Crystal & Symmetry & System & Functional & Result \\
\hline
Al$_5$NiCo$_2$Fe$_2$ & R3m, rhombohedral & - & r2SCAN & enthalpy of formation -0.39 eV atom⁻¹ \\
InSb3Te6 & P21/m & - & HSE06+D3 & calculated E$_g$ (direct) 0.52 eV; calculated band gap in the presence of spin-orbit coupling 0.20 eV; mass per unit volume 6.58 g/cm3; energy above the convex hull of competing phases 90 meV atom⁻¹ \\
Os$_6$Ti$_2$Sc$_6$SrBaSb$_2$ & Pmm2, orthorhombic & - & r2SCAN & calculated VBM–CBM gap 0.00 eV \\
CoGa2N3 & P-4m2 & - & r2SCAN & average volume per atom 10.9 A^3/atom \\
CuCsTeS$_7$ & C2, monoclinic & - & r2SCAN+rVV10 & average volume per atom 28.1 A^3/atom \\
Bi$_2$La$_4$O$_9$ & P1, triclinic & - & r2SCAN & incompressibility 57 GPa \\
K$_2$SbOF$_5$ & P2$_1$/m, monoclinic & - & r2SCAN & enthalpy of formation -2.64 eV atom⁻¹ \\
Lu7Pt16Cu8Al & P4/mmm & - & r2SCAN & incompressibility 175 GPa \\
CoLuC$_2$ & Amm2, orthorhombic & (1 1 1) face, without spin polarization & r2SCAN & surface energy 1.80 J m-2 \\
ScAlO3 & Pnma & - & HSE06, of the electrons alone, at long wavelengths & birefringence Δn 0.101; optical refractive index 1.814 \\
Sn$_8$AuCs$_7$I$_8$O$_{48}$ & C2, monoclinic & - & r2SCAN & total magnetic moment per atom 0.00 Bohr magnetons per atom \\
Mn$_2$Sr$_3$O$_8$ & R$\bar{3}$m, rhombohedral & - & r2SCAN+rVV10 & maximum atomic magnetic moment μ$_{max}$ 1.43 μ_B; J$_s$ 0.00 T; E(lowest non-FM order) − E(FM) -6 meV per magnetic atom \\